Computed values

formula	space group	theory	result
ZrAlSb₂	#38	r²SCAN	ΔEf -0.49 eV per atom
Ni₃Se₄O₂	#146	r²SCAN+rVV10	B0 89 GPa